PBE run on ZrCoGe2Si2 (space group R3m), on the lattice of TiCoGe2Si2 finished: mean NN distance = 2.358 Å, average Zr-site bond length (8 nearest neighbors) = 2.772 Å